Calculated properties

Randomly distributed substitutional Si on Pd sites in PdSi (Pnma, orthorhombic) (concentration 12% on the palladium sublattice, 6.2 per 100 sites overall) was studied in DFT (PBEsol) (remark: a cell changed shape, which a film might not allow), where its shortest distance from Pd to the nearest Pd equals 2.75 Å, its shortest distance from Pd to the nearest Si equals 2.37 Å and its shortest distance from Si to the nearest Si equals 2.37 Å.